Simulation summary

With DFT-PBEsol, we obtain for silicon at the aluminum position (Si_Al) (12-fold site) in monoclinic Au7Al5 in C2/m, #12 (1 in 15) a substitution energy of 0.8 eV.
Calculations on chlorine at the fluorine position (Cl_F) in rhombohedral PdPbF6 in R-3, #148 (1 in 24) with vdW-DF-cx (remark: doubtful: it includes the strain energy of another functional's geometry) yield a substitution energy of 1.3 eV.